DFT results

h-BN (P63/mmc), N on B's site next to O on N's site, at the measured lattice, charge 0, Cs symmetry, atom: the defect's O, with 2 B as neighbours
functional: r2SCAN
angle between two O–B bonds at the central oxygen atom: 123 degrees